PBEsol gives a scandium substitutional on vanadium (Sc_V) in rhombohedral C2SiV in R3m, no. 160 (substituted fraction x = 1/7) a cell length a of 3.118 angstrom, a c-axis length of 15.86 angstrom, a ⟨d_NN⟩ (dopant site, 4-fold coordination) of 2.164 angstrom and a change in average atomic volume of 2.207 %.